Calculated properties

r²SCAN run on tetragonal YCuAuSi₂ [#119] finished: NN Si–Si separation = 2.31 angstrom, Au–Si nearest-neighbor distance = 2.47 angstrom, Cu–Si nearest-neighbor distance = 2.47 angstrom, Y–Si nearest-neighbor distance = 3.10 angstrom
r2SCAN+rVV10 run on monoclinic Cs₃La₂DyS₆ [#12] finished: Dy–S nearest-neighbor distance = 2.78 angstrom, La–S nearest-neighbor distance = 2.90 angstrom, Cs–S nearest-neighbor distance = 3.47 angstrom
r2SCAN+rVV10 run on monoclinic K₂LaHoS₄ [#10] finished: Ho–S nearest-neighbor distance = 2.75 angstrom, La–S nearest-neighbor distance = 2.87 angstrom, K–S nearest-neighbor distance = 3.15 angstrom
r²SCAN run on orthorhombic BaAg₃Sn [#74] finished: Ag–Sn nearest-neighbor distance = 2.76 angstrom, NN Ag–Ag separation = 2.84 angstrom, Ba–Ag nearest-neighbor distance = 3.47 angstrom
r²SCAN run on orthorhombic Pu₄C₂Cl₅ [#71] finished: NN C–C separation = 1.41 angstrom, Pu–C nearest-neighbor distance = 2.29 angstrom, Pu–Cl nearest-neighbor distance = 2.86 angstrom
r2SCAN+rVV10 run on monoclinic Sn₂SbCl₇ [#15] finished: Sb–Cl nearest-neighbor distance = 2.43 angstrom, Sn–Cl nearest-neighbor distance = 2.46 angstrom
r2SCAN+U run on triclinic RaLaCoIrO₆ [#1] finished: Ir–O nearest-neighbor distance = 1.96 angstrom, Co–O nearest-neighbor distance = 2.08 angstrom, La–O nearest-neighbor distance = 2.44 angstrom, Ra–O nearest-neighbor distance = 2.68 angstrom
r2SCAN+rVV10 run on triclinic C₁₁H₁₈N₄O₂S₂ [#2] finished: C–H nearest-neighbor distance = 1.09 angstrom, O–N nearest-neighbor distance = 1.26 angstrom, C–N nearest-neighbor distance = 1.35 angstrom, C–S nearest-neighbor distance = 1.81 angstrom
r²SCAN run on Ti2NbNi2Al5 [P4/mbm] finished: Ni–Al nearest-neighbor distance = 2.46 angstrom, Ti–Ni nearest-neighbor distance = 2.50 angstrom, Nb–Al nearest-neighbor distance = 2.74 angstrom
r²SCAN run on tetragonal Ta₂Nb₅Ir [#139] finished: Nb–Ir nearest-neighbor distance = 2.81 angstrom, NN Nb–Nb separation = 2.81 angstrom, Ta–Nb nearest-neighbor distance = 2.82 angstrom
r²SCAN run on monoclinic Ca₂GaTcO₆ [#14] finished: Tc–O nearest-neighbor distance = 1.95 angstrom, Ga–O nearest-neighbor distance = 1.96 angstrom, Ca–O nearest-neighbor distance = 2.33 angstrom
r2SCAN+rVV10 run on orthorhombic Cs₂CuCl₃F [#71] finished: Cu–Cl nearest-neighbor distance = 2.26 angstrom, Cu–F nearest-neighbor distance = 2.65 angstrom, Cs–F nearest-neighbor distance = 3.08 angstrom